Simulation summary

PBE+D3(BJ) run on ZrHfN2Cl2 in R3m, sheet, layer count 3 finished: cleaving energy = 0.29 J m⁻²
PBE+D3(BJ) run on zirconium selenide ZrSe3 in P21/m, sheet, layer count 2 finished: cleaving energy = 0.45 J m⁻²
PBE+D3(BJ) run on TaHfSSe3 in Cm, sheet, 1 monolayer finished: cleaving energy = 0.52 J m⁻²
rVV10 run on tin magnesium titanium telluride SnMgTiTe4 in R3m, sheet, layer count 2 finished: cleaving energy = 0.46 J m⁻²
PBE+D3(BJ) run on WNbSe3S in Cm, sheet, 1 monolayer finished: cleaving energy = 0.62 J m⁻²
PBE+D3(BJ) run on 3R-GaSe, sheet, 1 monolayer finished: cleaving energy = 0.30 J m⁻²
SevenNet-0+D3(BJ) (machine-learned potential) run on lead tin oxide PbSn3O4 in Amm2, sheet, 1 monolayer (remark: doubtful: it relaxed to a cell whose proportions differ from the given one's by over 8%) finished: cleaving energy = 0.47 J m⁻²
rev-vdW-DF2 run on orthorhombic GeSe, sheet, layer count 2 (remark: doubtful) finished: cleaving energy = 0.47 J m⁻²